Computed values

| formula | space group | case | theory | remark | result |
|---|---|---|---|---|---|
| LaYV2O8 | I-4m2, No. 119 | - | r2SCAN | - | isochoric specific heat at 298 K 0.489 J/(g K) |
| Ni4Ge3Si | P21/m | at 300 K | r2SCAN | metallic, and in good metals electrons carry most of the heat; the lattice part leaves out scattering by electrons, so may be too high | electronic thermal conductivity by Wiedemann Franz at 300 K (PBEsol) 69 W/(m K); lattice thermal conductivity 6.1 W/(m K); isotopically pure lattice thermal conductivity 6.2 W/(m K); lattice thermal conductivity in 100 nm grains 4.3 W/(m K); lattice thermal diffusivity 2.1 mm²/s; isochoric heat capacity 2.94 MJ/(m³ K); heat capacity weighted anharmonic linewidth percent of frequency 1.3 |
| C11b molybdenum disilicide | - | - | r²SCAN + SOC | The undoped crystal's own electrons and holes change the coefficient by 10 μV/K or more up to 10²¹ per cm³ at 300 K, up to 10²¹ at 600 K and up to 10²¹ at 900 K, and the second set's often at heavier doping and lower temperature too. Those values hang on the overlap, and on giving electrons and holes the same relaxation time. HSE06 gives these bands no gap | undoped conductivity over relaxation time (300 K) 110 ×10¹⁸ per Ω m s; undoped conductivity over relaxation time (600 K) 110 ×10¹⁸ per Ω m s; undoped conductivity over relaxation time (900 K) 110 ×10¹⁸ per Ω m s |
| trinickel boride | Cmcm, No. 63 | - | r2SCAN | without LO-TO splitting | highest zone-center phonon 603 cm-1 |
| RbPrTe4 | P4/nbm, No. 125 | for T = 300 K | r²SCAN+rVV10 | - | frequency below which heat is carried in 100 nm grains (50%) 38 cm-1; frequency below which heat is carried in 100 nm grains (90%) 78 cm-1 |
| Na2TiO3 | C2/c, No. 15 | p-type carriers | HSE06 + SOC | - | highest power factor over relaxation time (300 K) 14 ×10¹⁰ W/(m K² s); highest power factor over relaxation time (600 K) 27 ×10¹⁰ W/(m K² s); highest power factor over relaxation time (900 K) 31 ×10¹⁰ W/(m K² s) |
| weberite-type Sm3TaO7 | C222_1, No. 20 | for T = 600 K | r2SCAN | - | frequency below which heat is carried in 100 nm grains (50%) 59 cm-1; frequency below which heat is carried in 100 nm grains (90%) 307 cm-1 |
| CaCuBi | P6_3/mmc, No. 194 | - | r²SCAN+rVV10 | has imaginary modes; without LO-TO splitting | highest zone-center phonon 217 cm-1 |